Computed values

WC run on tetragonal Lu₆InPbC₂ [P4/mmm], 1 + 1 superlattice finished: density of electronic states g(E) within roughly 0.4 eV on either side of the Fermi level = 0.291 states/eV per atom
LDA+U run on L12 TmAl₃ finished: density of electronic states g(E) within roughly 0.4 eV on either side of the Fermi level = 1.250 states/eV per atom, spin polarization ratio near the Fermi energy = -75.39 %, largest atomic spin magnetic moment = 1.347 μB